{"compound": "CsCaBN₂", "space_group": "I4̄m2, no. 119", "method": "EV93", "remark": "doubtful", "ε∞ (isotropic average)": 3.381, "isotropically averaged refractive index n(λ → ∞)": 1.839}
{"compound": "MgZn3Si2S8", "space_group": "R-3m", "method": "DFT-PBEsol", "remark": "doubtful", "ε∞ (isotropic average)": 8.045, "isotropically averaged refractive index n(λ → ∞)": 2.836}
{"compound": "Na₂In₃Br₅", "space_group": "C2/m, no. 12", "method": "DFT-PBEsol", "ε∞ (isotropic average)": 5.157, "isotropically averaged refractive index n(λ → ∞)": 2.271}
{"compound": "NaAg₄Br₅", "space_group": "I4/mmm, no. 139", "system": "at the lattice parameters of NaAg₄Cl₅", "method": "EV93", "ε∞ (isotropic average)": 5.035, "isotropically averaged refractive index n(λ → ∞)": 2.244, "birefringence (ne − no)": -0.038}
{"compound": "Sr₂GeO₄", "space_group": "P2₁/m, no. 11", "system": "4 GPa", "method": "DFT-PBEsol", "ε∞ (isotropic average)": 3.428, "isotropically averaged refractive index n(λ → ∞)": 1.851}
{"compound": "cubic spinel CdIn₂O₄", "system": "biaxially strained by +2% in the (110) plane, cell otherwise fixed", "method": "r2SCAN+D3(BJ)-ATM", "ε∞ (isotropic average)": 4.508, "isotropically averaged refractive index n(λ → ∞)": 2.123}
{"compound": "Rb2TaNbS6", "space_group": "Imm2", "method": "DFT (r2SCAN)", "ε∞ (isotropic average)": 5.380, "isotropically averaged refractive index n(λ → ∞)": 2.319}
{"compound": "RbAgPbF₆", "space_group": "P312, no. 149", "system": "at the lattice parameters of CsAgPbF₆", "method": "DFT-PBEsol", "remark": "doubtful", "ε∞ (isotropic average)": 2.255, "isotropically averaged refractive index n(λ → ∞)": 1.502}